Computed values

According to ωB97X-D3(BJ), gaseous P2H4⁺ (doublet, cation of: diphosphane) has a length of the P–H bond of 1.407 Å and a r(P-P) of 2.121 Å.